## third transition state in the aqueous cleavage of the Hf-N bond of Hf(NH2)3-NHHf(NH2)3 (a cluster model of a nitrogen-rich nitride of Hf) by H3PO4, 3 further explicit waters, etchant at 1 mol/L, a path on which the metal first binds the new group; at this point: Hf-O forms
ωB97M-V/SMD//B3LYP-D4 results
Hf–N(leaving group) Wiberg bond index: 0.55
q$_{IAO}$(central Hf): 1.69 e
partial charge on the leaving nitrogen from intrinsic atomic orbital analysis: -0.94 e
forming-bond Hf–O Wiberg index: 0.07

## amorphous oxide with a metal composition of In:Ga:Zn = 1:4:1, In atom (with a share of the trapped electrons; neighbours O at 2.13, 2.17, 2.20 and 2.63 Å; nearest metal In at 2.92 Å; 4.36 Å from the defect) at interstitial H (charge -1; as a hydroxyl; nearest metals Ga at 2.4 Å, Zn at 2.6 Å, In at 2.8 Å, In at 2.9 Å and Ga at 3.2 Å)
HSE06 on r2SCAN geometries results
remark: such values missed their lab check, which had only other elements; a learned potential made the glass; metals trap two of the electrons, and in HSE06 such forms are almost never as stable as charge +1
¹¹⁵In NQCC (C_Q): -288 MHz
asymmetry parameter of the nuclear quadrupole interaction: 0.56

## gaseous RuOCl, name: chlorooxoruthenium
ωB97M-V//ωB97X-D3(BJ) results
O 2p AO contribution to the excess-electron MO (optimized anion): 56 %
Ru 4d AO contribution to the excess-electron MO (optimized anion): 35 %
Cl 3p AO contribution to the excess-electron MO (optimized anion): 5 %
r$_{rms}$ of the extra electron's orbital in the relaxed anion: 1.6 Å

## gas-to-solid reaction forming one Mo(s) from MoF$_6$(g) and 3/2 N$_2$H$_4$(g), with 3/2 N$_2$(g) and 6 HF(g) as by-products
ωB97M-V with measured sublimation enthalpies results
remark: this method missed its lab check
298 K reaction enthalpy: -1.75 eV

## B–O pair (neutral atoms, isolated), lowest state found, referenced to the free atoms
scalar-relativistic r2SCAN results
remark: not checked against measurements
interaction potential at an internuclear distance of 0.25 Å: 628.1 eV
interaction potential at an internuclear distance of 0.3 Å: 421.8 eV
interaction potential at an internuclear distance of 0.35 Å: 298.7 eV
interaction potential at an internuclear distance of 0.4 Å: 221.3 eV
interaction potential at an internuclear distance of 0.45 Å: 168.3 eV
interaction potential at an internuclear distance of 0.5 Å: 126.8 eV

## AlMe3 adsorbed on bare TiC(100), molecular adsorption, coverage 0.82 nm⁻²
vdW-DF2 results
remark: the same calculation in r2SCAN+rVV10 missed its lab check
adsorption energy relative to half a TMA dimer in the gas phase: -0.86 eV

## CH$_3$NCH$_2$ adsorbed on IrAl(110) exposing both Al and Ir atoms
r2SCAN+rVV10//rev-vdW-DF2 results
remark: the same calculation in rev-vdW-DF2 missed its lab check
E$_{ads}$ (negative if bound): -1.86 eV
E$_{form}$ (ref. CH$_4$(g), NH$_3$(g), H$_2$(g)): 1.63 eV

## gas-phase dissociation HfH(NMe2) → Hf(NMe2) + H
CCSD(T)//ωB97X-D3(BJ) results
remark: not checked against measurements; the spin-orbit correction may lower a closed shell slightly too much
BDE at 0 K: 2.95 eV

## reaction Ru(EtCp)(dmpd)* → Ru(dmpd)* + (EtCp)* on Ru(0001) precovered with 1.3 (EtCp) per nm², 1.59 nm² cell, dmpd: 2,4-dimethylpentadienyl
harmonic transition-state theory on RPBE//rev-vdW-DF2 results
remark: DFT didn't follow the whole path; the saddle is mainly another motion than the bond's breaking; may be too fast, as any rise to the separated fragments isn't counted; the reactant is unbound in this method, so this means little
log10 of the forward rate constant in s⁻¹ at 200 °C: -2.3
log10 of the forward rate constant in s⁻¹ at 300 °C: 0.3
log10 of the forward rate constant in s⁻¹ at 400 °C: 2.2

## dried amorphous SiO2, with strained, exposed Si and 1.4 free OH per nm², Cl atom (in Cl4MoO; bonded to Mo; accepting an H bond from O; one of 4 alike) of reacted MoOCl4 (inserted into a surface Si-O bond), coverage 0.69 per nm²
HSE06 ΔSCF on r2SCAN+rVV10 geometries results
remark: not checked against measurements; one small patch, and a learned potential made the glass; the surface is metastable, as it has a lower form; other products may be lower
ΔBE(Cl 2p3/2) vs. Cl bonded to Mo in MoOCl$_4$(g): -1.16 eV

## InGaZnO$_4$ (amorphous), Ga atom (bonded to 4 O; 3.00 Å from the defect) at an O vacancy holding one H (charge +1; as H on metal; the missing O was bonded to 2 Ga and 1 Zn; nearest metals Ga at 1.9 Å, Zn at 2.4 Å, Ga at 2.9 Å, Ga at 3.0 Å and In at 3.5 Å)
HSE06 on r2SCAN geometries results
remark: such values missed their lab check; a learned potential made the glass
quadrupole interaction constant C_Q of the ⁷¹Ga nucleus: 13.7 MHz

## RP-structured Sr$_4$Ti$_3$O$_{10}$, stress-free, space group Cmce, the ideal Ruddlesden-Popper cell's axes a ≤ b
PBEsol on r2SCAN+rVV10 geometries results
remark: not checked against measurements; its symmetry isn't settled
a-axis Born effective charge averaged over the O atoms: -3.13 e
mean oxygen dynamical effective charge along the b axis: -3.13 e
average Born effective charge of O along the c axis: -2.92 e

## barium-doped ZrO$_2$ in the polar Pca2_1 phase, Ba on 3.12% of cation sites with compensating V_O on 1.56% of O sites, (001) film, ε$_{xx}$ = ε$_{yy}$ = 0%, single SQS cell (Zr$_{31}$BaO$_{63}$)
r2SCAN+rVV10 results
mean Bader net atomic charge on barium: 1.53 e
mean Bader net atomic charge on zirconium: 2.68 e
mean Bader net atomic charge on oxygen: -1.34 e

## amorphous In2O3, O atom (bonded to 4 In; 2.40 Å from the defect) at interstitial H (charge -1; as H on metal; nearest metals In at 1.9 Å, In at 1.9 Å, In at 2.7 Å, In at 2.7 Å and In at 3.4 Å)
LAK on r2SCAN geometries results
remark: such values missed their lab check; a learned potential made the glass; usually not the lowest form at this charge; includes a lasting rearrangement of the glass
¹⁷O quadrupole coupling constant (C_Q): -1.41 MHz

## reaction TiCl4* + Si* → TiCl3* + SiCl* on Si-terminated C49-TiSi2(021) (axes a < c < b)
harmonic transition-state theory on optB88-vdW//rev-vdW-DF2 results
remark: the same calculation in rev-vdW-DF2 missed its lab check on barriers; the barrier may be too low, as DFT didn't follow the whole path; DFT didn't follow the whole path
log₁₀(k$_1$/s⁻¹), forward step, per site with θ = 1 for each adsorbed reactant, T = 200 °C: 7.4
log₁₀(k$_1$/s⁻¹), forward step, per site with θ = 1 for each adsorbed reactant, T = 300 °C: 8.1
log₁₀(k$_1$/s⁻¹), forward step, per site with θ = 1 for each adsorbed reactant, T = 400 °C: 8.6

## AlN (aluminium nitride), nitrogen vacancy (VN), charge +2, spin 1/2, about C3v symmetry, nucleus: Al with 3 N at 1.82 Å, 3.66 Å from the atom with the most spin
HSE06 results
remark: the isotropic part lacks core polarization
isotropic ²⁷Al HFCC: -8.17 MHz
axial hyperfine coupling constant b of ²⁷Al with A∥ = a + 2b: 2.60 MHz